| Crystal | System | Method | min. d(C–Ir), adsorbate C to surface Ir [Å] |
|---|---|---|---|
| ZnEt2 on the adsorbate-free Ir(111) surface | coverage 0.98 per nm², reacted: split into ZnC2H5 (on Ir) and C2H5 (on Ir), 1 Zn-C bond opened | vdW-DF2 | 2.18 |